HSE06 with spin–orbit coupling run on Si-site C at the junction of amorphous Ti0.50(Si,Ge)0.50 with Si0.5Ge0.5 (sample no. 17, layer 2, site no. 1, local environment: 2 Ge, 2 Si) finished: segregation energy from the bulk = -0.36 eV, shift of the electron barrier = 0.03 eV
HSE06 (CP2K, on relaxed structures, arrangements: 3, test path: True) run on Si diffusion step via Si(1+)–O–Si(3+) (across 28, with Si–O–Si angle 150°) in Si(110)–SiO2 interface model G strained by -3.0% finished: migration barrier = 1.40 eV
hybrid DFT (HSE06) run on P jump along Si(0)–Si(III)–O in Si(001)/SiO2 interface model A (entry 2, d(Si–Si) = 2.33 Å, ∠Si–O–Si = 124°) finished: formation energy relative to the atom in crystalline Si = 1.63 eV
DFT (r2SCAN) run on Sn-for-Si substitution at plane 4, site 1 (4-fold coordinated by Si) in a-Ti0.50Si0.50-on-Si contact sample 14 finished: volume added by the dopant = 6.96 Å³, energy left once the dopant is taken out = 0.00033 eV, volume change left once the dopant is taken out, in size = 0.23 Å³
HSE06 with spin–orbit coupling run on In-for-Si substitution at plane 4, site 4 (4-fold coordinated by Si) in a-Ti0.33Si0.67-on-Si contact sample 2 finished: segregation energy from the bulk = -0.7 eV, shift of the electron barrier = 0.541 eV
HSE06 (VASP, on relaxed structures, arrangements: 3, test path: True) run on B hop via Si(0)-Si(I)-O (entry 29, Si-Si distance 2.41 Å, Si-O-Si angle 133°) in model B of the Si(110)-SiO2 interface finished: migration barrier = 0.51 eV
DFT (r2SCAN) run on a Σ11(113) grain boundary in Cu with O for its roomy atom and its tight atom taken out, in a 3-fold cell finished: excess volume = 0.708 Å, specific resistance = 0.558 fΩ m²
r2SCAN (our DFT code, on VASP's structure, k points: 4, spin orbit: False) run on Si-site Sn at the junction of amorphous Ti0.33(Si,Ge)0.67 with Si0.5Ge0.5 (sample no. 4, layer 4, site no. 1, local environment: 1 Ge, 3 Si) finished: segregation energy from the bulk = -0.01 eV, shift of the electron barrier = 0.007 eV